Sr<sub>4</sub>CuAgN<sub>2</sub> (#38) by r2SCAN -> mean Bader charge (Sr) 1.36 e, mean Bader charge (Cu) -0.71 e, mean Bader charge (Ag) -0.82 e, mean Bader charge (N) -1.95 e
Sc<sub>3</sub>Mg<sub>3</sub>Pd<sub>2</sub>Pt (#189) by r2SCAN -> mean Bader basin volume (Sc) 12.6 Å³, mean Bader basin volume (Mg) 6.6 Å³, mean Bader basin volume (Pd) 36.4 Å³, mean Bader basin volume (Pt) 41.9 Å³
cubic Cr<sub>3</sub>B<sub>7</sub>O<sub>13</sub>Cl by r2SCAN+U -> mean spins with what they induce (Cr) 4 μB
V<sub>3</sub>CrFe<sub>2</sub> (#123) by r2SCAN -> unscreened plasma energy of free electrons 4.55 eV, least unscreened plasma energy over polarisations 4.43 eV, lowest plasmon 16.05 eV, sunlight absorbed by an opaque piece 43 %, daylight through a 10 nm film 18 %, width of hyperbolic range 0.00 eV
V<sub>2</sub>Fe<sub>3</sub>Pt<sub>4</sub> (#12) by r2SCAN -> theoretical band gap 0.00 eV
Li<sub>2</sub>PbRh<sub>2</sub>O<sub>6</sub> (#12) by r2SCAN -> field gradient Vzz (Rh) 3.44 ×10²¹ V/m², field gradient's asymmetry (Rh) 0.42
C14H13BClF2N3O (P-1) by r2SCAN+rVV10 -> electron mass (at 7° from [011]) 1.3 m_e, electron mass (at 6° from a) 11 m_e, electron mass (at 12° from [01−1]) 19 m_e
Ba<sub>2</sub>CdUS<sub>5</sub> (#36) by r2SCAN+rVV10 -> nearest neighbours (Cd–S) 2.44 Å, nearest neighbours (U–S) 2.64 Å, nearest neighbours (Ba–S) 3.08 Å
CaMgAu (#139) by r2SCAN -> states at the Fermi level 0.49 per eV per atom
SrPdSn4 (Cmcm) by r2SCAN -> volume 25.9 Å³ per atom
Ba4CaF10 (I4/m) by r2SCAN -> field gradient Vzz (Ba) 3.75 ×10²¹ V/m², field gradient's asymmetry (Ba) 0.72, quadrupole coupling size (Ba) 21.4 MHz, highest NQR line (Ba) 11.6 MHz, field gradient Vzz (Ca) 0.044 ×10²¹ V/m², field gradient's asymmetry (Ca) 0.00
Cs<sub>5</sub>BiMo<sub>4</sub>O<sub>16</sub> (#15) by r2SCAN -> hole mass (at 2° from a) 2.5 m_e, hole mass (at 2° from the normal to the ab plane) 7.6 m_e
C12H18Br2 (P21/c) by HSE06 -> theoretical band gap 5.67 eV
YOF (#70) by r2SCAN -> gap slope with pressure 24.7 meV/GPa, theoretical gap slope with log volume -3.29 eV, theoretical least direct gap slope with log volume -3.54 eV, hydrostatic bulk modulus 133 GPa
Sr<sub>3</sub>SeS<sub>2</sub> (#164) by GW (G0W0@r2SCAN) -> theoretical least direct gap 4.65 eV, quasiparticle weight at valence top 0.79, quasiparticle weight at conduction bottom 0.83, theoretical band gap with spin-orbit coupling 4.03 eV, theoretical least direct gap with spin-orbit coupling 4.59 eV
Cu<sub>3</sub>Cr<sub>2</sub>O<sub>8</sub> (#2) by r2SCAN+U -> mean Bader charge (Cu) 1.24 e, mean Bader charge (Cr) 2.12 e, mean Bader charge (O) -1.00 e